First-principles data

## perfect-lattice fcc Ag, pulled normal to (111) at 0 K with the lateral lattice held and no shear, in its smallest cell, which allows no slip
r2SCAN results
mean lateral stress at the highest normal stress, tension positive: 6.6 GPa